Calculated properties

Task: estimate the r2SCAN+rVV10 shifted to the HSE06 gap result for C11H12Cl3NO3 [P-1].
Answer: n∞ 1.68, ion-clamped dielectric constant 2.82, refractive index n (λ = 589 nm) 1.71, long-wavelength birefringence 0.107, birefringence at 589 nm 0.117 and V-number 36

Q: What does r2SCAN+rVV10 give for RbNbOCl4 [C2]?
A: The cell volume per atom is 24.5 Å3/atom.

Task: estimate the hybrid DFT (HSE06) result for stannite CuZn2GaSe4 [I-42m].
Answer: calculated direct band gap 1.80 eV and calculated Eg^SOC 1.76 eV

Q: What does DFT (r2SCAN) give for TaV2B [Cmcm]?
A: The E_form is -0.48 eV atom⁻¹.

Q: What does r2SCAN+rVV10 give for Ba3ScAs3 [P2_1/c]?
A: The hole effective mass at 3° from the a axis is 2.6 m_0, the b-axis hole mass mh,b is 2.7 m_0 and the effective mass of holes at 3° to the ab-plane normal is 9.1 m_0.

Q: What does hybrid DFT (HSE06) give for RbC2N2I3 [Pmmn]?
A: The calculated band-gap energy is 3.99 eV.

Task: estimate the DFT (r2SCAN) result for Mg8RuIn2 [Immm].
Answer: average Bader volume of Mg 8.2 Å³, average Bader volume of Ru 64.9 Å³ and average Bader volume of In 51.2 Å³

Q: What does DFT (r2SCAN) give for VZn6 [Fm-3m] (remark: metallic, and in good metals electrons carry most of the heat)?
A: The K/μ is 2.13, the longitudinal wave velocity is 4.67 km/s, the transverse sound velocity is 2.51 km/s, the Debye sound velocity vD is 2.80 km/s, the Debye characteristic temperature is 334 K and the κph,min is 0.87 W m-1 K-1.